Within r2SCAN+rVV10, MgSb2O6(001) covered by K(100) is found to have a shortest nearest-neighbor distance across the interface of 2.48 Å and an interface dipole Δ of -2.67 eV.
Within r2SCAN+rVV10, SrZn2As2(0001) covered by TiSb2(112) is found to have a shortest nearest-neighbor distance across the interface of 2.68 Å and an interface dipole Δ of 0.223 eV.
Within r2SCAN+rVV10, cubic C(111) covered by Ta2C(0001), coincidence cell 2 is found to have a shortest nearest-neighbor distance across the interface of 2.19 Å.
Within r2SCAN+rVV10, SiC(110) (F-43m) covered by cubic C(110) is found to have a shortest nearest-neighbor distance across the interface of 1.54 Å.
BeTe(110) covered by Ag(110) was studied in r2SCAN+rVV10, where its shortest nearest-neighbor distance across the interface equals 2.45 Å and its interface dipole Δ equals -0.230 eV.
Te(10-10) covered by TaO2(110) was studied in r2SCAN+rVV10, where its shortest nearest-neighbor distance across the interface equals 2.70 Å and its interface dipole Δ equals -0.795 eV.
Within r2SCAN+rVV10, SrSi6N8(110) covered by BP(110) is found to have a shortest nearest-neighbor distance across the interface of 1.49 Å.
Within r2SCAN+rVV10, Fm-3m Cu(111) on C2/m Ga2O3(100) is found to have a shortest nearest-neighbor distance across the interface of 2.25 Å and an interface dipole Δ of 0.479 eV.